| compound | system | theory | work function at a coverage of 5.6 per nm² [eV] | average Bader charge per adsorbate at a coverage of 5.6 nm⁻² [e] | work function at a coverage of 7.5 per nm² [eV] | average Bader charge per adsorbate at a coverage of 7.5 nm⁻² [e] | work function at a coverage of 8.4 per nm² [eV] | average Bader charge per adsorbate at a coverage of 8.4 nm⁻² [e] |
|---|---|---|---|---|---|---|---|---|
| CH$_{3}$C adsorbed on Rh(211) | 1.07 nm² cell | rev-vdW-DF2 | 3.80 | -0.30 | 3.52 | -0.30 | 3.32 | -0.28 |